Calculated properties

rhombohedral NaNbO3 (R3c, #161), (11-20) surface, film 10.8 angstroms in thickness; PET-OMat-S+D3(BJ) (machine-learned potential); surface formation energy 1.07 J/m^2
TiCrO4 (Pmn21), (100) surface, 8.7 Å film; DFT (PBEsol); surface formation energy 1.12 J/m^2
ScAlN2 (P4/mmm), (110) surface, 12.8 Å film; PET-OMAD-S+D3(BJ) (machine-learned potential); surface formation energy 1.78 J/m^2
ordered In0.5Al0.5N (P3m1, #156), (11-20) surface, film 8.3 angstroms in thickness; PET-MAD-S 1.6+D3(BJ) (machine-learned potential); surface formation energy 1.76 J/m^2
Os1 S2 (Pnnm, #58), (100) surface, film 13.5 angstroms in thickness; r2SCAN meta-GGA; surface formation energy 2.22 J/m^2
C1 Ge1 Si2 (P3m1, #156), (11-20) surface, film 3.4 angstroms in thickness; DFT-LDA (remark: doubtful: it includes the strain energy of another functional's geometry); surface formation energy 0.56 J/m^2
rock-salt SrO (Fm-3m), (001) surface, 7.8 Å film; SevenNet-0 (machine-learned potential); surface formation energy 0.49 J/m^2
hexagonal close-packed Sr, (10-10) surface, film 3.6 angstroms in thickness; optB86b-vdW (remark: doubtful: it includes the strain energy of another functional's geometry); surface formation energy 0.43 J/m^2
TiNbSi4 (F222), (110) surface, 4.1 Å film; DFT-LDA (remark: doubtful: it includes the strain energy of another functional's geometry); surface formation energy 2.24 J/m^2
Cs1 F6 Sb1 (R-3, #148), (11-20) surface, film 7.6 angstroms in thickness; r2SCAN meta-GGA; surface formation energy 0.11 J/m^2
rutile-type RuO2, (001) surface, film 4.6 angstroms in thickness; r2SCAN meta-GGA (remark: doubtful: it includes the strain energy of another functional's geometry); surface formation energy 2.31 J/m^2
C14 HfCr2, (10-10) surface, film 8.6 angstroms in thickness; DFT (PBEsol); surface formation energy 2.91 J/m^2
Pd (Fm-3m), (111) surface, 18.2 Å film; PET-OMAD-S (machine-learned potential); surface formation energy 1.55 J/m^2; vs measured: Pd (fcc, Fm-3m): mean surface energy = 2.1 J/m²
Li1 Zn1 (Pm-3m, #221), (110) surface, film 10.7 angstroms in thickness; PBE+D3 (remark: doubtful: it includes the strain energy of another functional's geometry); surface formation energy 1.07 J/m^2
TaN (P-62m), (10-10) surface, 16.5 Å film; PET-MAD-S 1.6 (machine-learned potential); surface formation energy 2.85 J/m^2
C4 Mo1 Zr3 (C2/m, #12), (010) surface, film 4.9 angstroms in thickness; r²SCAN+rVV10 (remark: doubtful: it includes the strain energy of another functional's geometry); surface formation energy 3.40 J/m^2
α-TiPt, (001) surface, film 9.6 angstroms in thickness; MACE-MPA-0 (machine-learned potential); surface formation energy 1.68 J/m^2
Hg1 Y1 (Pm-3m, #221), (110) surface, film 15.6 angstroms in thickness; LDA (VWN) (remark: doubtful: it includes the strain energy of another functional's geometry); surface formation energy 1.11 J/m^2
Mo6 W1 (R-3, #148), (11-20) surface, film 11.7 angstroms in thickness; DFT (PBE) (remark: doubtful: it includes the strain energy of another functional's geometry); surface formation energy 3.14 J/m^2
Al3 Nb1 Ti2 (P-3m1, #164), (10-10) surface, film 7.8 angstroms in thickness; PET-MAD-S 1.6 (machine-learned potential); surface formation energy 2.10 J/m^2
Be1 P2 Si1 (R3m, #160), (11-20) surface, film 9.0 angstroms in thickness; r²SCAN+D3(BJ) (remark: doubtful: it includes the strain energy of another functional's geometry); surface formation energy 1.23 J/m^2
As2 Pd1 (Pa-3, #205), (001) surface, film 9.1 angstroms in thickness; PET-MAD-S 1.6 (machine-learned potential); surface formation energy 0.88 J/m^2
Al2 Cu1 (Immm, #71), (110) surface, film 11.3 angstroms in thickness; DFT (PBE); surface formation energy 0.71 J/m^2
WSiC2 (P63mc), (11-20) surface, 4.7 Å film; DFT (PBE); surface formation energy 1.97 J/m^2